First-principles data

Within PBEsol, Mo3C2 (Cmcm, orthorhombic) (on the lattice of Fe3C2) is found to have an average nearest-neighbor distance of 1.924 angstrom and a ⟨dNN⟩ (Mo site, 4-fold coordination) of 1.977 angstrom.
Fe5PtCoNi3 (P4mm, tetragonal) (+1.6% biaxial strain in the (001) plane, other dimensions held) was studied in PBEsol, where its average nearest-neighbor distance equals 2.500 angstrom, its shortest bond length from Fe to its first coordination sphere equals 2.449 angstrom and its largest Fe–ligand distance in the first coordination shell equals 2.678 angstrom.
Ti2ZnN MAX phase (+2.25% shear strain between [0001] and [11-20]) was studied in r2SCAN, where its average nearest-neighbor distance equals 2.243 angstrom, its shortest bond length from Zn to its first coordination sphere equals 2.771 angstrom and its largest Zn–ligand distance in the first coordination shell equals 3.009 angstrom.
ordered Sn0.8Ge0.2S0.8Se1.2 (P3m1, trigonal) (+3.6% uniaxial strain along [0001], other dimensions held) was studied in HSE06+D3, where its average nearest-neighbor distance equals 2.603 angstrom, its shortest bond length from Se to its first coordination sphere equals 2.572 angstrom and its largest Se–ligand distance in the first coordination shell equals 2.672 angstrom.